DFT results

compound	case	method	remark	result
the reaction TiI4* → TiI3* + I* on Al-terminated γ-TiAl(110) precovered with 3.7 CH3CH(CH2)CH3 per nm²	1.37 nm² cell	RPBE//rev-vdW-DF2	the surface itself rearranges; the layer rearranges into a higher form than its reference, and a lower one may exist; may include a further rebuilding of the surface; it binds differently on the clean surface; DFT didn't follow the whole path; the clean surface's value is doubtful	coverage-induced shift of the transition-state energy from its clean-surface value, both relative to the gas phase 3.69 eV
Ga dangling bond with three N back-bonds plus an added H atom near the interface between SiO$_2$ and the polar faces of GaN	in the GaN, 0.6 Å away from interface 1 with SiO$_2$, gallium face (0001)	r2SCAN	one site in one model; a lower structure may be missing; not checked against measurements	binding energy relative to an isolated H atom with the Fermi level at midgap of GaN (positive = bound) 2.28 eV; energy cost of removing the bound H as a free atom with E$_F$ at the conduction band edge of GaN 3.34 eV
hydroxylated monoclinic HfO2(001), with 7.6 bridging OH per nm²	O atom (in C5HF6O2; bonded to C, and to Hf of the surface) of reacted hexafluoroacetylacetone (enol) (split into C5HF6O2 (on Hf) and H (on O)), coverage 0.95 per nm²	r2SCAN on r2SCAN+rVV10 geometries	other products may be lower	initial-state Bader charge of O (no core hole) -1.23 e; Bader charge on core-ionised O, counting the hole's positive charge -0.73 e; extra electrons in the adsorbate's Bader volumes with the core hole relative to the ground state (overestimate of charge transfer) 0.13
amorphous La2Si2O7	one H2O molecule, at one cell's bottleneck, in a ring of 2 La, 3 Si and 5 O atoms, centred 1.29 Å from the nearest atom of the undisturbed glass, closest contact H to O 1.82 Å	r2SCAN+rVV10	a learned potential made the glass; bonds of the glass change; for the intact gas, which may also react with the glass; a lower path may be missing	jump length across the barrier 2.3 Å; maximum host-atom displacement between the endpoints of the migration step 0.8 Å; barrier height of that single hop above the higher of its two minima, at coarser numerical settings 0.31 eV; hopping barrier for that one jump from its deeper minimum, using coarser settings 0.64 eV